Computed values

With LAK on r²SCAN geometries, we obtain for an O atom (bonded to 3 Ga; 3.50 Å from the defect) at an O vacancy holding one H (charge +1; as H on metal; the missing O was bonded to 4 Ga; nearest metals Ga at 1.8 Å, Ga at 2.1 Å, Ga at 2.2 Å, Ga at 2.3 Å and Ga at 3.4 Å) in amorphous Ga2O3 (remark: such values missed their lab check; a learned potential made the glass) a ¹⁷O QCC (C_Q) of 3.32 MHz.
Calculations on an O atom (bonded to 4 In; 2.57 Å from the defect) at an O vacancy holding two H (charge +2; as one H on metal and a hydroxyl; the missing O was bonded to 2 In and 1 Ga; nearest metals Ga at 1.7 Å, In at 2.0 Å, In at 2.3 Å, In at 3.6 Å and Zn at 4.6 Å) in low-density amorphous InGaZnO4 (4.75 g/cm³) with r2SCAN (remark: such values missed their lab check; a learned potential made the glass) yield a ¹⁷O QCC (C_Q) of 2.57 MHz and an EFG asymmetry parameter η of 0.80.
Calculations on an O atom (bonded to 1 In and 3 Ga at 1.88 to 2.27 Å) in a-InGaO (In:Ga = 1:1) (defect-free, quenched sample 2) with LAK on r²SCAN geometries (remark: such values missed their lab check; a learned potential made the glass) yield a ¹⁷O QCC (C_Q) of -2.72 MHz.
With r2SCAN, we obtain for an O atom (bonded to 2 In and 2 Ga; 3.42 Å from the defect) at an O vacancy (charge +2; the missing O was bonded to 1 In and 2 Ga; nearest metals In at 2.2 Å, Ga at 2.7 Å, Ga at 2.8 Å, In at 3.3 Å and Ga at 3.5 Å) in amorphous In-Ga-Zn-O (In:Ga:Zn = 1:4:1) (remark: such values missed their lab check; a learned potential made the glass) a ¹⁷O QCC (C_Q) of 1.57 MHz and an EFG asymmetry parameter η of 0.83.
With LAK on r²SCAN geometries, we obtain for an O atom (bonded to 1 In and 3 Zn; 2.57 Å from the defect) at interstitial H (charge -1; as H on metal; nearest metals Zn at 1.9 Å, In at 2.0 Å, In at 2.2 Å, Zn at 3.2 Å and Ga at 3.3 Å) in amorphous In-Ga-Zn-O (In:Ga:Zn = 5:1:6) (remark: such values missed their lab check; a learned potential made the glass; usually not the lowest form at this charge) a ¹⁷O QCC (C_Q) of -2.70 MHz.
With HSE06 on r²SCAN geometries, we obtain for an O atom (bonded to 3 In; 2.03 Å from the defect) at interstitial H (charge +1; as a hydroxyl; nearest metals Zn at 2.4 Å, Zn at 2.6 Å, In at 2.7 Å, In at 2.7 Å and In at 2.8 Å) in amorphous In-Ga-Zn-O (In:Ga:Zn = 2:2:1) (remark: such values missed their lab check; a learned potential made the glass) a ¹⁷O QCC (C_Q) of 3.40 MHz.
With r2SCAN, we obtain for an O atom (bonded to 1 In, 2 Ga and 1 Zn; 3.72 Å from the defect) at interstitial H (charge -1; as H on metal; nearest metals Ga at 1.5 Å, Ga at 1.9 Å, Ga at 3.1 Å, Ga at 3.6 Å and In at 3.8 Å) in amorphous In-Ga-Zn-O (In:Ga:Zn = 2:3:1) (remark: such values missed their lab check; a learned potential made the glass; usually not the lowest form at this charge; includes a lasting rearrangement of the glass) a ¹⁷O QCC (C_Q) of 3.35 MHz and an EFG asymmetry parameter η of 0.72.
With r²SCAN with semicore states, we obtain for an O atom (bonded to 3 In and 1 Ga at 1.97 to 2.34 Å) in amorphous In-Ga-Zn-O (In:Ga:Zn = 2:1:1) (defect-free, quenched sample 2) (remark: such values missed their lab check; a learned potential made the glass) a ¹⁷O QCC (C_Q) of -3.70 MHz.
Calculations on an O atom (bonded to 3 In and 1 Zn at 2.01 to 2.27 Å) in amorphous In-Ga-Zn-O (In:Ga:Zn = 4:1:1) (defect-free, quenched sample 2) with r²SCAN with semicore states (remark: such values missed their lab check; a learned potential made the glass) yield a ¹⁷O QCC (C_Q) of -1.26 MHz.
With r2SCAN, we obtain for an O atom (bonded to 1 In and 3 Zn at 1.97 to 2.20 Å) in a-InZnO (In:Zn = 1:5) (defect-free, quenched sample 2) (remark: such values missed their lab check; a learned potential made the glass) a ¹⁷O QCC (C_Q) of 2.19 MHz and an EFG asymmetry parameter η of 0.74.
With LAK on r²SCAN geometries, we obtain for an O atom (bonded to 2 In and 1 Ga; 2.60 Å from the defect) at interstitial H (charge -1; as H on metal; nearest metals In at 1.9 Å, In at 1.9 Å, Ga at 2.7 Å, Ga at 2.8 Å and Ga at 3.3 Å) in a-InGaO (In:Ga = 1:2) (remark: such values missed their lab check; a learned potential made the glass; usually not the lowest form at this charge) a ¹⁷O QCC (C_Q) of 5.13 MHz.
With HSE06 on r²SCAN geometries, we obtain for an O atom (bonded to 1 In and 2 Ga; 3.76 Å from the defect) at interstitial H (charge -1; as H on metal; nearest metals Zn at 1.8 Å, In at 1.9 Å, Zn at 3.0 Å, Zn at 3.1 Å and In at 3.2 Å) in amorphous In-Ga-Zn oxide (In:Ga:Zn = 4:2:3) (remark: such values missed their lab check; a learned potential made the glass; usually not the lowest form at this charge) a ¹⁷O QCC (C_Q) of 5.65 MHz.
Calculations on an O atom (bonded to 1 In, 1 Ga and 1 Zn at 1.83 to 2.05 Å) in amorphous In-Ga-Zn-O (In:Ga:Zn = 2:1:3) (defect-free, quenched sample 2) with r2SCAN (remark: such values missed their lab check; a learned potential made the glass; the sign means little, as η is near 1) yield a ¹⁷O QCC (C_Q) of 4.39 MHz and an EFG asymmetry parameter η of 0.94.
With r2SCAN, we obtain for an O atom (bonded to 2 In and 2 Zn; 2.96 Å from the defect) at interstitial H (charge -1; as a hydroxyl; nearest metals Zn at 2.3 Å, Zn at 2.5 Å, Zn at 2.6 Å, In at 2.7 Å and Zn at 3.0 Å) in a-InZnO (In:Zn = 1:3) (remark: such values missed their lab check; a learned potential made the glass; it may ionize in a larger cell; metals trap two of the electrons, and in HSE06 such forms are almost never as stable as charge +1) a ¹⁷O QCC (C_Q) of 1.41 MHz and an EFG asymmetry parameter η of 0.40.
With r2SCAN, we obtain for an O atom (bonded to 2 In, 1 Ga and 1 Zn; 3.29 Å from the defect) at an O vacancy (charge 0; the missing O was bonded to 2 In and 1 Ga; nearest metals In at 1.7 Å, In at 2.3 Å, Ga at 2.4 Å, Ga at 3.1 Å and Zn at 3.5 Å) in amorphous In-Ga-Zn oxide (In:Ga:Zn = 3:1:2) (remark: such values missed their lab check; a learned potential made the glass; it may ionize in a larger cell; the sign means little, as η is near 1) a ¹⁷O QCC (C_Q) of -1.78 MHz and an EFG asymmetry parameter η of 0.99.
With HSE06 on r²SCAN geometries, we obtain for an O atom (bonded to 1 In, 1 Ga and 2 Zn; 3.22 Å from the defect) at an O vacancy (charge +2; the missing O was bonded to 2 In, 1 Ga and 1 Zn; nearest metals Zn at 2.1 Å, In at 2.4 Å, Ga at 2.5 Å, In at 2.7 Å and Zn at 3.3 Å) in amorphous In-Ga-Zn-O (In:Ga:Zn = 3:1:1) (remark: such values missed their lab check; a learned potential made the glass; includes a lasting rearrangement of the glass) a ¹⁷O QCC (C_Q) of -1.13 MHz.
Calculations on an O atom (bonded to 2 Ga and 1 Zn; 3.28 Å from the defect) at an O vacancy holding one H (charge -1; as H on metal; the missing O was bonded to 2 Ga and 1 Zn; nearest metals Ga at 1.2 Å, Ga at 1.8 Å, Zn at 2.5 Å, Ga at 3.3 Å and Ga at 3.3 Å) in a-GaZnO (Ga:Zn = 5:1) with HSE06 on r²SCAN geometries (remark: such values missed their lab check; a learned potential made the glass; metals trap two of the electrons, and in HSE06 such forms are almost never as stable as charge +1) yield a ¹⁷O QCC (C_Q) of 5.96 MHz.
With r²SCAN with semicore states, we obtain for an O atom (bonded to 1 In and 2 Zn at 1.90 to 2.05 Å) in amorphous In-Ga-Zn-O (In:Ga:Zn = 1:2:1) (defect-free, quenched sample 1) (remark: such values missed their lab check; a learned potential made the glass) a ¹⁷O QCC (C_Q) of 3.88 MHz.
With HSE06 on r²SCAN geometries, we obtain for an O atom (bonded to 2 Ga and 1 Zn; 3.86 Å from the defect) at interstitial H (charge +1; as a hydroxyl; nearest metals Ga at 2.3 Å, Zn at 2.3 Å, Ga at 2.4 Å, Ga at 2.6 Å and Zn at 2.8 Å) in a-GaZnO (Ga:Zn = 1:1) (remark: such values missed their lab check; a learned potential made the glass) a ¹⁷O QCC (C_Q) of 6.47 MHz.
With r2SCAN, we obtain for an O atom (bonded to 1 In and 2 Ga; 2.71 Å from the defect) at interstitial H (charge -1; as H on metal; nearest metals Ga at 1.8 Å, In at 1.8 Å, In at 2.9 Å, Ga at 3.0 Å and Ga at 3.3 Å) in a-InGaO (In:Ga = 2:1) (remark: such values missed their lab check; a learned potential made the glass; usually not the lowest form at this charge) a ¹⁷O QCC (C_Q) of 4.67 MHz and an EFG asymmetry parameter η of 0.45.
Calculations on an O atom (bonded to 1 In, 1 Ga and 1 Zn at 1.85 to 2.05 Å) in amorphous In-Ga-Zn oxide (In:Ga:Zn = 1:3:2) (defect-free, quenched sample 4) with r2SCAN (remark: such values missed their lab check; a learned potential made the glass) yield a ¹⁷O QCC (C_Q) of 5.83 MHz and an EFG asymmetry parameter η of 0.48.
With r2SCAN, we obtain for an O atom (bonded to 4 In at 2.11 to 2.34 Å) in a-InGaO (In:Ga = 3:1) (defect-free, quenched sample 3) (remark: such values missed their lab check; a learned potential made the glass) a ¹⁷O QCC (C_Q) of 1.51 MHz and an EFG asymmetry parameter η of 0.42.
With LAK on r²SCAN geometries, we obtain for an O atom (bonded to 1 In, 1 Ga and 1 Zn at 1.84 to 2.19 Å) in amorphous In-Ga-Zn oxide (In:Ga:Zn = 2:1:2) (defect-free, quenched sample 1) (remark: such values missed their lab check; a learned potential made the glass) a ¹⁷O QCC (C_Q) of -3.78 MHz.
With HSE06 on r²SCAN geometries, we obtain for an O atom (neighbours Ga at 1.84 Å (which has 3 O), Zn at 1.96 Å (4 O), In at 2.07 Å (6 O); 3.0 Å from the defect) at an O vacancy (charge 0; the missing O was bonded to 1 Ga and 2 Zn; nearest metals Zn at 1.5 Å, Ga at 1.6 Å, Zn at 1.8 Å, Zn at 3.4 Å and In at 3.6 Å) in amorphous In-Ga-Zn-O (In:Ga:Zn = 1:1:4) (remark: such values missed their lab check; a learned potential made the glass) a ¹⁷O QCC (C_Q) of 5.67 MHz and an EFG asymmetry parameter η of 0.54.
Calculations on an O atom (bonded to 2 In and 2 Zn; 3.30 Å from the defect) at an O vacancy holding two H (charge +2; as one H on metal and a hydroxyl; the missing O was bonded to 3 In and 1 Zn; nearest metals Zn at 1.9 Å, In at 2.2 Å, In at 2.2 Å, In at 2.7 Å and Zn at 3.3 Å) in a-InZnO (In:Zn = 1:1) with HSE06 on r²SCAN geometries (remark: such values missed their lab check; a learned potential made the glass; the structure isn't a minimum in HSE06) yield a ¹⁷O QCC (C_Q) of -1.99 MHz.
With HSE06 on r²SCAN geometries, we obtain for an O atom (bonded to 2 Ga and 1 Zn; 2.77 Å from the defect) at an O vacancy (charge +2; the missing O was bonded to 2 Ga and 1 Zn; nearest metals Ga at 1.8 Å, Zn at 2.0 Å, Ga at 2.7 Å, Zn at 3.0 Å and Zn at 3.5 Å) in amorphous In-Ga-Zn-O (In:Ga:Zn = 1:3:6) (remark: such values missed their lab check; a learned potential made the glass; includes a lasting rearrangement of the glass) a ¹⁷O QCC (C_Q) of 6.14 MHz.
Calculations on an O atom (bonded to 2 In and 2 Zn; 3.48 Å from the defect) at an O vacancy holding one H (charge +1; as H on metal; the missing O was bonded to 3 In and 1 Zn; nearest metals In at 2.0 Å, In at 2.2 Å, Zn at 2.2 Å, In at 2.7 Å and In at 3.5 Å) in amorphous In-Ga-Zn-O (In:Ga:Zn = 5:1:3) with HSE06 on r²SCAN geometries (remark: such values missed their lab check; a learned potential made the glass; the sign means little, as η is near 1) yield a ¹⁷O QCC (C_Q) of 3.55 MHz.
Calculations on an O atom (bonded to 3 In at 2.08 to 2.20 Å) (the lower in coupling of 2 such) in In2O3 in the amorphous phase (defect-free, quenched sample 1) with r2SCAN (remark: such values missed their lab check; a learned potential made the glass) yield a ¹⁷O QCC (C_Q) of 2.81 MHz and an EFG asymmetry parameter η of 0.72.